When IrPS (space group Pca21) (temperature: 300) is calculated with Boltzmann equation in r²SCAN, the mean lattice thermal conductivity in r2SCAN at 300 K is 50.4 W/(m K), the lattice thermal conductivity in its worst direction at 300 K by the Boltzmann equation in r2SCAN is 45.07 W/(m K), the ratio of the best direction's lattice thermal conductivity to the worst's at 300 K by the Boltzmann equation in r2SCAN is 1.19, the mean width of the phonons, as a share of their frequency, at 300 K by the Boltzmann equation in r2SCAN is 0.21 % and the share of the lattice thermal conductivity that is tunnelling between modes at 300 K by the Boltzmann equation in r2SCAN is 0.13 %.